Computed values

## baddeleyite-type hafnium oxide, W–La complex (W(Hf)–La(Hf)), charge -2, spin 3/2, about C1 symmetry, nucleus: Hf with 7 O at 2.04 to 2.23 Å, 3.35 Å from the atom with the most spin
DFT-HSE06 results
remark: hardly checked against measurements for such a metal; the isotropic part lacks core polarization
isotropic hyperfine coupling constant of ¹⁷⁷Hf: 4.69 MHz
axial part (A∥ − A_iso)/2 of the ¹⁷⁷Hf hyperfine tensor: -0.13 MHz